First-principles data

| crystal | symmetry | functional | electron effective mass [m0] |
|---|---|---|---|
| Ba2 Ge1 Te4 | Ama2, No. 40 | r2SCAN+rVV10 | 0.35 |
| Cs2 Li2 S4 Si1 | P-1, No. 2 | r2SCAN+rVV10 | 0.59 |
| Ca1 P2 Pb2 | P63/mmc, No. 194 | r2SCAN+rVV10 | 0.28 |
| Co1 K1 S3 Zr1 | P21/m, No. 11 | r2SCAN meta-GGA | 0.73 |